ZnCdGa2O5 (space group R3m), (2+2) SL by r2SCAN meta-GGA -> density 6.226 g/cm³, mean distance to the nearest neighbour 1.994 Å, lattice constant a 3.231 Å, lattice constant c 70.30 Å, mean distance from Cd to its 4 nearest neighbours 2.153 Å, mean distance from Zn to its 4 nearest neighbours 1.975 Å
Mn2Rh2Co2AlGa (space group P-4m2), (2+2) SL by SevenNet-l3i5 (machine-learned potential) -> volume 13.0 Å³ per atom
Mg2SnGeO6 (space group Amm2), (2+2) SL by rigid-ion Morse (force field) -> volume 10.2 Å³ per atom
Na2SiO3 (space group Cmc21) by PBEsol+D3 (remark: doubtful) -> hole mass (harmonic mean over directions) 3.227 m_e